LaYAl2O6 (space group I-42m) (+1.6% uniaxial strain along [100], other dimensions held) was studied in r²SCAN, where its electron effective mass equals 0.65 m_0. Within PET-OMat-S (machine-learned potential), Ir3Ni2Ge2Si3 (space group Cmmm) (remark: doubtful: it includes the strain energy of another functional's geometry) is found to have an E_form of -0.28 eV atom⁻¹. Within MACE-MPA-0 (machine-learned potential), AlB2-type B2Hf (space group P6/mmm) (ε_[0001] = -0.8%, uniaxial) is found to have a strain energy of 0.756 meV per atom and a longitudinal stress in uniaxial tension (+) or compression (−) of -3.077 GPa. Within LAK, MoNb (space group Cmm2) is found to have an atomic volume of 17.5 A^3/atom.